Simulation summary

crystal, symmetry, method, remark, result
Be₂Zn₃S₅, "R3m, rhombohedral", PBEsol, -, reciprocal of the direction-averaged inverse hole effective mass 0.526 mₑ; shear modulus (VRH average) 41.48 GPa; aggregate Young's modulus Y (VRH) 106.9 GPa; c11 137.7 GPa; c12 58.21 GPa
RbScC₂S₂O₄, "P1̄, triclinic", r2SCAN, -, reciprocal of the direction-averaged inverse hole effective mass 1.694 mₑ; Γ-point frequency of the computational cell's topmost phonon branch 1460 cm^-1
BaCd₂F₆, "Immm, orthorhombic", optB88-vdW, doubtful, reciprocal of the direction-averaged inverse hole effective mass 5.438 mₑ
VSbO₅, "C2/c, monoclinic", LMBJ, -, reciprocal of the direction-averaged inverse hole effective mass 5.023 mₑ
Cs₂KNa₃H₄F₂, "C2, monoclinic", PBEsol, -, reciprocal of the direction-averaged inverse hole effective mass 1.606 mₑ; shear modulus (VRH average) 11.02 GPa; aggregate Young's modulus Y (VRH) 27.83 GPa; Γ-point frequency of the computational cell's topmost phonon branch 902.6 cm^-1; VRH Poisson's ratio 0.263; polycrystalline longitudinal sound velocity 3.436 km s⁻¹
InAl₂Te₃, "C2/m, monoclinic", r2SCAN+D3(BJ), -, reciprocal of the direction-averaged inverse hole effective mass 0.473 mₑ; Γ-point frequency of the computational cell's topmost phonon branch 422.7 cm^-1
AgCd₂GaSe₄, "I4̄2m, tetragonal", LDA, -, reciprocal of the direction-averaged inverse hole effective mass 0.127 mₑ
KRb₃I₄Br₂Cl₂, "P1, triclinic", PBEsol, doubtful, reciprocal of the direction-averaged inverse hole effective mass 2.131 mₑ